We ran r2SCAN on SrPtAuIn (No. 160) and found that its mean net atomic charge of Sr from Bader analysis is 1.45 e, its mean net atomic charge of Pt from Bader analysis is -1.15 e, its mean net atomic charge of Au from Bader analysis is -0.87 e and its mean net atomic charge of In from Bader analysis is 0.57 e.

We ran HSE06 on LaCr3(BO3)4 (No. 155) and found that its calculated smallest direct gap is 4.70 eV.

We ran r²SCAN+rVV10 on C8H20I4N2O2Pb (C2/c) and found that its valence-band density-of-states effective mass is 0.82 mₑ, its VB effective density of states at room temperature is 1.8e+19 per cm³ and its splitting of the top two valence bands is 0.00 eV.

When MgCdPo2 (No. 160) is calculated with r2SCAN, the r²SCAN bandgap excluding SOC is 0.68 eV.

When ScSbS3 (No. 11) is calculated with HSE06, the calculated bandgap energy is 1.33 eV.

We ran r2SCAN on Ni3VTe4 (P-43m) and found that its main component V_zz of the EFG tensor at Ni is 0.54 ×10²¹ V/m², its asymmetry parameter η of the Ni EFG tensor is 0.00, its abs(C_Q) for Ni is 2.10 MHz, its position of the highest-frequency peak in the nickel NQR spectrum is 1.05 MHz, its main component V_zz of the EFG tensor at V is 0.00 ×10²¹ V/m² and its main component V_zz of the EFG tensor at Te is -15.6 ×10²¹ V/m².

When Al2SnS4 (No. 66) is calculated with r²SCAN shifted to the HSE06 gap, the refractive index n_a at 589 nm is 2.66, the index of refraction along b at a wavelength of 589 nm is 2.86 and the refractive index n in the crystallographic c direction at λ = 589 nm is 2.78.

We ran r2SCAN on VRhPd (I4mm) and found that its V 3d projected DOS at the Fermi level (states/eV per V atom) is 1.10, its Rh 4d projected DOS at the Fermi level (states/eV per Rh atom) is 0.51 and its Pd 4d projected DOS at the Fermi level (states/eV per Pd atom) is 0.28.